Computed values

crystal	space group	theory	result
Rb3LaNp2O9	P-3m1	HSE06	theoretical least direct gap 3.66 eV
NbVPd	No. 2	r2SCAN	nearest neighbours (V–V) 2.51 Å; nearest neighbours (Pd–Pd) 2.65 Å; nearest neighbours (Nb–V) 2.68 Å
Ti₄Ru₃Pd	No. 47	r2SCAN	magnetic moment 0.00 μB per atom
titanite-type CaAlSiO₄F	-	r2SCAN	mean Bader basin volume (Ca) 11.5 Å³; mean Bader basin volume (Al) 3.1 Å³; mean Bader basin volume (Si) 2.8 Å³; mean Bader basin volume (O) 14.4 Å³; mean Bader basin volume (F) 11.1 Å³
ordered Sc₃SiTe₁.₅Se₀.₅	No. 12	r2SCAN	interband ε2 (0.5 eV) 8.5; interband ε2 (0.75 eV) 4.4; interband ε2 (1 eV) 6.2; interband ε2 (1.25 eV) 11; interband ε2 (1.5 eV) 14; interband ε2 (2 eV) 12
B17H17S2	P-1	HSE06	theoretical least direct gap 3.90 eV; theoretical band gap with spin-orbit coupling 3.90 eV
Ti₃Ni₄Ga	No. 123	r2SCAN	resistivity times mean free path along worst axis 10.9 ×10⁻¹⁶ Ω m²
Na₂CaP₄O₁₂	No. 125	r2SCAN	hole mass (in the ab plane) 2.3 m_e; hole mass (along c) 1.7 m_e
Ti₂Ru₃Si	No. 65	r2SCAN	mean Bader basin volume (Ti) 8.8 Å³; mean Bader basin volume (Ru) 17.6 Å³; mean Bader basin volume (Si) 11.7 Å³
NaDyO₂	No. 141	r2SCAN	volume 13.5 Å³ per atom
Ag₃InTiTe₄	No. 215	r²SCAN + spin-orbit coupling	valence split off energy 0.22 eV; valence spin splitting 2 meV; conduction spin splitting 49 meV; conduction spin splitting coefficient α 0.26 eV Å
AgZnF₆	No. 148	r²SCAN shifted to the HSE06 gap	refractive index at 589 nm (across c) 2.41; refractive index at 589 nm (along c) 2.64